At the DFT-PBEsol level, AuLi2Zn [F-43m] (remark: without LO-TO splitting) shows a highest Γ-point phonon frequency of 401 cm⁻¹.

At the MACE-MPA-0 (machine-learned potential) level, BaSrTe2 [R-3m] (+1.5% uniaxial strain along [11-20]) (remark: without LO-TO splitting) shows a highest Γ-point phonon frequency of 124 cm⁻¹.